Calculated properties

ZrHfO4 [Pc, no. 7], pair made of a Hf vacancy and Hf-site W (V_Hf–W_Hf), polar orthorhombic phase, Hf and Zr in alternate (001) planes, charge -1, spin 1/2, about C1 symmetry, nucleus: Hf with 7 O at 2.02 to 2.26 Å, 2.12 Å from the atom with the most spin by DD-PBE0 on HSE06 geometries (remark: this charge is never the stable one; the isotropic part lacks core polarization) => ¹⁷⁷Hf isotropic hyperfine parameter a_iso -20.7 MHz, dipolar ¹⁷⁷Hf hyperfine coupling constant T (A∥ = a_iso + 2T) 0.84 MHz
PtF4/Pt(111) adsorption system by rev-vdW-DF2 => shortest adsorbate-surface Pt-Pt bond length 2.55 angstrom, minimum bond length from adsorbed-species fluorine to surface platinum 2.24 angstrom, longest intra-adsorbate Pt-F bond length 2.00 angstrom
hexagonal La2O3 [P-3m1, no. 164], pair made of La-site Zr and O-site N (Zr_La–N_O), charge +3, spin 1/2, on the O site with 4 La at a mean 2.39 Å, about C1 symmetry, nucleus: N with 1 O at 1.36 Å, 1 Zr at 2.25 Å and 3 La at 2.57 to 3.26 Å, part of the defect and with the most spin by HSE06 => principal component of A(¹⁴N) with the smallest absolute value -8.43 MHz, ¹⁴N A-tensor eigenvalue of intermediate magnitude -11.9 MHz, principal ¹⁴N hyperfine coupling constant of largest magnitude 91.5 MHz, core-polarization correction to the ¹⁴N Fermi-contact hyperfine coupling -33.9 MHz
gaseous AsMe, name: methylarsenic by binary-encounter-Bethe (BEB) theory on G0W0 levels//ωB97X-D3(BJ) (remark: not checked against measurements) => electron energy at which the ionization cross section peaks 59 eV
Nb/N co-doped BaZrO3 perovskite (1 Nb replacing Zr and 1 N replacing O per 8 f.u.), lowest arrangement found, stress-free, space group P4, pseudocubic axes a ≤ b ≤ c by LDA (remark: not checked against measurements) => a-axis lattice constant 4.123 angstrom, b-axis lattice constant 4.123 angstrom, unit cell parameter c 4.167 angstrom, V/Z 70.84 Å3, average M–X–M angle between connected octahedra 172.2 °
oxygen vacancy (V_O) in amorphous indium gallium zinc oxide with In:Ga:Zn = 2:1:2, Fermi level at the conduction band minimum, against ½O2 by HSE06 (relaxed in HSE06) (remark: a learned potential made the glass; not checked against measurements) => formation energy standard deviation among defect sites, charge +2 0.57 eV
NH2/H-terminated AlN(10-10) (one NH2 on each surface Al, one H on each surface N), band of the bend of NH bonded to three Al (the highest in wavenumber of 3 such; one mode per cell) at the reacting site after the step N-H* + N-Hf(NH2)3* → (N)2Hf(NH2)2* + NH3 (earlier: HfCl4 binds at N-H and loses Cl as HCl, then NH3 replaces the grafted group's Cl with NH2, releasing HCl (three times)), 0.9 nm² cell by PBEsol (remark: the product may have lower forms) => band position (harmonic approximation) 1071 cm^-1
β-Si3N4(0001) with respective NH2 and NH surface densities of 6.0 and 6.0 nm⁻², reaction N-SiH2(SiH3)* + NH3 → N-SiH2(NH2)* + SiH4 (co-reactant's ligand exchange; following N-H* + Si3H8 → N-SiH2(SiH3)* + SiH4; the grafted Si is bonded to one NH of the surface), 1.50 nm² cell by HSE06-D3(BJ)//r²SCAN+rVV10 with a ωB97M-V cluster correction (remark: r2SCAN+rVV10 missed its lab check on barriers) => E_a (from the adsorbed state) 1.23 eV, energy of the transition state with respect to the infinitely separated reactants 0.87 eV, ΔE‡_rev (adsorbed products → TS) 1.73 eV, overall barrier E_b (biggest climb from any state to a downstream state, up to and including desorption) 1.23 eV
a shorted capacitor of polar (Pca21) Hf0.5Zr0.5O2 (001) between W(110) electrodes, 8 cation planes thick, ordered alloy, bcc W strained to fit the film, abrupt single-domain model, polarization counted from cubic fluorite, with 1/2 O removed for each outermost cation at its top interface, polarized toward the top interface by LDA on r²SCAN+rVV10 geometries (remark: the same calculation in HSE06 missed its lab check) => φ_Bn at the interface where P points from the film into the electrode 0.90 eV
NH3-assisted oxidation by H2O2 in water of the Ge-Si bond in a Ge(SiH3)3-SiH3 cluster representing SiGe, 3 further explicit waters, etchant at 1 mol/L, its parts already together, an alternative to the lowest path found, multistep oxidation by LC-ωPBE-D3(BJ)/SMD//B3LYP-D4 (remark: this method missed its lab check; ωB97M-V's barriers for Ge and SiGe are far above those from measured etch rates) => activation free energy at 25 °C (largest rise from the reactants or any earlier minimum) 83.5 kJ/mol
2H-WSe2, pair made of a W vacancy and Se-site P (V_W–P_Se), 2H polytype, at the measured lattice, charge -1, Cs symmetry, local vibrational mode: the 2nd highest of 2 by r²SCAN (remark: the ground state's spin is unsure) => kinetic energy distribution (KED) fraction for the P atom in the defect 0.77, fraction of the mode's kinetic energy on a W atom 2.42 Å from the defect's P atom (larger fraction of 2 such atoms) 0.09, squared amplitude of the normalised mass-weighted eigenvector on a W atom 2.42 Å from the defect P, smaller of 2 such values 0.09, fraction of the mode's kinetic energy on a Se atom 2.33 Å from the defect's P atom 0.03, polar angle θ of the displacement relative to c (defect P) 89 °
rutile TiO2 [P42/mnm], Mo on Ti's site, net spin 1 μB at charge +1 and 2 μB at charge 0 by HISS + one-dimensional multiphonon theory with HSE06 coupling (remark: depends on the cell's size; the host also self-traps holes; depends on where the coupling is taken; such values missed their lab check badly, and real capture can be far faster) => hole capture cross-section σ_p at room temperature via direct multiphonon emission, defect charge q = 0 before capture 2e-23 cm²
amorphous multicomponent oxide with In, Ga and Zn cations in a mole ratio of 1:2:1, O atom (bonded to 3 Ga; 2.41 Å from the defect) at interstitial H (charge -1; as H on metal; nearest metals Zn at 1.6 Å, Ga at 1.9 Å, Ga at 3.0 Å, Ga at 3.1 Å and Ga at 3.2 Å) by LAK on r²SCAN geometries (remark: such values missed their lab check; a learned potential made the glass; usually not the lowest form at this charge) => ¹⁷O quadrupolar coupling constant C_Q 4.89 MHz
Ge(110), with one H on each top Ge atom, after adsorbing 0.7 HCl per nm², 1.36 nm² cell by r²SCAN+rVV10 (remark: a rebuilt layer, which a real surface needn't reach; from a provisional projection) => ICOHP(H-Ge), mean for added H bonded to 1 Ge -6.08 eV, ⟨ICOBI⟩(H–Ge), added H, CN_Ge = 1 0.90
ZnSe [F-43m, no. 216], Na_Zn substitutional defect at a 30° Shockley partial with Se core, Burgers vector 1/6⟨112⟩, line along ⟨110⟩, glide plane (111), lowest core structure found, one defect per 16.0 Å of line by HSE06 on r²SCAN geometries (remark: not checked against measurements; includes the potential of a charged line, which depends on the cell) => ε(+1/-1) − E_VBM,bulk at the core 1.53 eV
diamond (C), Ni on a lattice site (Ni_C), charge 0, spin 1, about C3v symmetry, nucleus: C with 4 C at 1.52 to 1.55 Å, 2.47 Å from the atom with the most spin, mean of 3 alike by PBEsol on HSE06 geometries => ¹³C isotropic hyperfine parameter a_iso -4.51 MHz, ¹³C anisotropic hyperfine parameter b (A∥ = a + 2b) 0.62 MHz, spin-up minus spin-down electron count in the atom's Voronoi cell 0.000 electrons
amorphous gallium zinc oxide with an atomic Ga:Zn ratio of 1:1, Zn atom (bonded to 4 O; 2.49 Å from the defect) (the lower in coupling of 2 such) at interstitial H (charge +1; as a hydroxyl; nearest metals Zn at 2.4 Å, Zn at 2.5 Å, Zn at 2.5 Å, Ga at 3.0 Å and Zn at 3.0 Å) by LAK on r²SCAN geometries (remark: such values missed their lab check; a learned potential made the glass) => ⁶⁷Zn C_Q -18.4 MHz
TiO(CH3CH(CH3)O)3(ads) on TiN(100) with N/Ti surface termination by rev-vdW-DF2 => minimum bond length from adsorbed-species titanium to surface nitrogen 1.90 angstrom, shortest adsorbate-surface Ti-Ti bond length 2.80 angstrom, minimum bond length from adsorbed-species oxygen to surface titanium 1.89 angstrom, internal C-C bond length of the adsorbate 1.53 angstrom, longest intra-adsorbate Ti-O bond length 2.06 angstrom, longest intra-adsorbate C-O bond length 1.43 angstrom
HCOOH* dissociation to CHOH* and O* on the Rh(111) surface with 1.9 preadsorbed EtCp ligands per nm², 1.57 nm² cell by harmonic transition-state theory on RPBE//rev-vdW-DF2 => 300 °C reverse rate constant per site at unit coverages, log10(k/s⁻¹) 5.2
MgO [Fm-3m, no. 225], pair made of Mg-site Ti and Mg-site Al (Ti_Mg–Al_Mg), charge 0, spin 3/2, about C2v symmetry, nucleus: O with 1 Al at 1.99 Å and 5 Mg at 2.09 to 2.22 Å, 4.63 Å from the atom with the most spin, mean of 2 alike by PBEsol on HSE06 geometries (remark: not a gapped ground state in this method) => a_iso(¹⁷O) -7.22 MHz, anisotropic ¹⁷O hyperfine coupling constant b (A∥ = a + 2b) -0.10 MHz, quadrupolar coupling constant χ of oxygen-17 -1.57 MHz, spin-up minus spin-down electron count in the atom's Voronoi cell 0.004 electrons
rearranged form of fluorinated α-Al2O3(1-102), with terminal F and bridging F, after adsorbing 4.9 HF per nm², 1.22 nm² cell by r²SCAN+rVV10 (remark: a rebuilt layer, which a real surface needn't reach; from a provisional projection) => average F-Al back-bond ICOHP before surface modification (bonds that stay intact, surface F that receives 1 added H) -4.70 eV, mean ICOHP of remaining fluorine–aluminum back bonds after the modification at surface F attached to 1 added H -5.67 eV
bare RuAl(110) surface, Cl atom (bonded to Nb) of intact adsorbed NbCl5, coverage 1.00 per nm² by RPBE ΔSCF on r²SCAN+rVV10 geometries (remark: not checked against measurements; at best metastable, as a reacted form is lower; a charge-transfer final state, so the main line may lie higher) => ΔE_B(Cl 2p3/2) + Φ(adsorbate-free surface), relative to the average over 5 Cl bonded to Nb in gaseous NbCl5 -3.78 eV
Mn_5 on clean Ta-terminated θ-TaN(0001), unreacted with the surface by r²SCAN+rVV10 (remark: this method missed its lab check; a larger cell may hold a lower, longer shape; the program warned about an electronic state; the slab's magnetism may be an artefact; the heaped form may be barely stable, or a saddle) => energy of the heaped or upright form relative to the flat-lying form 1.14 eV
TaSi2 [P6222, no. 180], diffusion of interstitial N, in the fastest direction, within the (001) plane by r²SCAN+rVV10 + harmonic transition-state theory on rescaled r²SCAN geometries and vibrations (remark: not checked against measurements; a lower path may have been missed) => common logarithm of the diffusion constant in m² s⁻¹ at 100 °C -19.4, common logarithm of the diffusion constant in m² s⁻¹ at 400 °C -13.6, common logarithm of the diffusion constant in m² s⁻¹ at 800 °C -10.9, diffusion E_a (local Arrhenius slope, 400 °C) 0.97 eV, base-10 logarithm of the Arrhenius prefactor for diffusion in m²/s at 400 °C -6.3